| Compound | Case | Theory | Remark | Calculated mean E − E_VBM of the third-lowest majority-spin impurity band in the gap [eV] | Calculated bottom of the third-lowest majority-spin impurity band in the gap (above the valence band edge) [eV] | Calculated top of the third-lowest majority-spin impurity band in the gap (above the valence band edge) [eV] | f_occ of the third-lowest majority-spin impurity band in the gap [%] | Share on Te of the third-lowest majority-spin impurity band in the gap [%] | Share on Te's neighbors of the third-lowest majority-spin impurity band in the gap [%] |
|---|---|---|---|---|---|---|---|---|---|
| AlN (space group P63mc) doped with 1.3×10²¹ cm⁻³ Te (2.78% of the N sublattice) | q = 0 dopants in a periodic supercell, undoped-host r2SCAN lattice parameters, site symmetry C_s, scalar-relativistic | HSE06 on r2SCAN geometries | not checked against measurements; the valence band edge is ill-defined | 3.98 | 3.82 | 4.03 | 100 | 1.0 | 24 |